Crystal, Symmetry, Case, Theory, γ_surf [J/m2]
CaAu₂Zn₃, P6/mmm, (11-21) surface plane, r2SCAN, 1.00